Within SCAN+rVV10, Ti$_{\mathrm{Mo}}$ in MoFeGa in P$\bar{6}$2m, No. 189 (1 out of 9) (remark: doubtful: the average over energy may be far from the value at the Fermi level itself, and can even change the other way) is found to have an electronic DOS in a window of about ±0.4 eV centered on the Fermi energy of 0.444 states/eV per atom. The (001) surface of Pb$_{3}$S$_{2}$Se in Immm, No. 71 (12.7 Å slab) was studied in HSE06, where its specific surface energy equals 0.3 J/m^2. Rb$_{2}$K$_{2}$Mg$_{4}$Bi$_{3}$Sb in I4mm, No. 107 was studied in PET-OMAD-S (machine-learned potential), where its G$_{VRH}$ equals 12.04 GPa, its Young's modulus E in the Hill approximation equals 30.05 GPa, its maximum phonon frequency at Γ (simulation cell) equals 242.6 cm-1, its excess enthalpy over a mechanical mixture of P4mm RbKMg$_{2}$Bi$_{2}$ and P4mm RbKMg$_{2}$Sb$_{2}$ equals 1.480 meV/atom, its VRH Poisson's ratio equals 0.248 and its polycrystalline longitudinal elastic wave velocity v$_{l}$ equals 2.820 km s⁻¹. The (010) surface of HZO in Pc, No. 7 (15.1 Å slab) was studied in PBE0@PBE, where its calculated E$_{g}$^dir equals 6.114 eV. Within r2SCAN, the (100) surface of MoCr$_{4}$ in I4/m, No. 87 (12.9 Å slab) is found to have a specific surface energy of 3.5 J/m^2. Within LDA, K$_{\mathrm{Sr}}$ in Sr$_{2}$Pt$_{3}$Sn in R$\bar{3}$m, No. 166 (1 out of 8) (remark: doubtful: it includes the strain energy of another functional's geometry) is found to have a ΔE$_{sub}$ of 1.3 eV. Within PBEsol, Ba2SnGe in Amm2 is found to have an electronic DOS in a window of about ±0.2 eV centered on the Fermi energy of 0.387 states/eV per atom and a ⟨v$_{F}$⟩ of 3.021 10⁵ m/s. S substituting for O (next to 2 Ru) in Ba3ZrRu2O9 in P63/mmc (1 in 18) was studied in r2SCAN+D3(BJ)-ATM, where its ΔE$_{sub}$ equals 2.5 eV.